First-principles data

crystal & symmetry & functional & result \\
\hline
VTaC$_{2}$ & No. 123 & r²SCAN & lattice constant a 3.073 Å; lattice parameter c 4.327 Å \\
CdGaInO$_{4}$ & No. 8 & GGA-PBEsol & lattice constant a 5.859 Å; b-axis length 3.383 Å; lattice parameter c 9.244 Å; ρ$_{calc}$ 6.693 g/cm^3; average distance from each atom to its closest neighbor 2.040 Å; average bond length from Cd to its 4 closest atoms 2.159 Å \\